rhombohedral Al3B2P3As2 [R3m, rhombohedral] by PET-MAD-S 1.6 (machine-learned potential) => formation energy -0.31 eV per atom
cubic FeCo2Pb [Fm-3m, cubic] by vdW-DF2 (remark: doubtful: it includes the strain energy of another functional's geometry) => formation energy 0.59 eV per atom
trigonal Ti2N2O [P-3m1, trigonal] by TM => formation energy -1.80 eV per atom
monoclinic RhSnS [P2_1/c, monoclinic] by DFT (LDA) => formation energy -0.69 eV per atom
IrAu7 [Fm-3m] by optB88-vdW => formation energy 0.16 eV per atom
B20 RuGe [P213] by DFT (r2SCAN) => formation energy -0.27 eV per atom
orthorhombic V2Pd [Cmcm, orthorhombic] by DFT-PBEsol => formation energy -0.13 eV per atom
monoclinic In2Ga4AsPSb4 [Cm, monoclinic] by PET-OMAD-S (machine-learned potential) => formation energy -0.09 eV per atom